Simulation summary

Within PBEsol+D3, the (100) surface of RbAu2AsS4 (I222) (9.3 Å film) (remark: doubtful: it includes the strain energy of another functional's geometry) is found to have a surface energy γ of 0.41 J m-2.